Calculated properties

- NaCaSb [F-43m]: r2SCAN, for one domain at 0 K absolute value of the piezoelectric charge constant d33 along the c axis 0.0 pC/N
- cubic LaPtSb [F-43m]: r2SCAN, for one domain at 0 K absolute value of the piezoelectric charge constant d33 along the c axis 0.0 pC/N
- LaPdSb [F-43m]: r2SCAN, for one domain at 0 K absolute value of the piezoelectric charge constant d33 along the c axis 0.0 pC/N